Formula, Space group, Functional, Elastic tensor component C33 [GPa], Elastic tensor component C44 [GPa], ν_H, Empirical Vickers hardness estimate [GPa], Longitudinal wave velocity of the polycrystalline aggregate [km s⁻¹], Transverse sound velocity v_t of the polycrystalline aggregate [km s⁻¹]
In3AsSb2, #156, PBEsol, 85.60, 19.44, 0.297, 3.279, 3.649, 1.961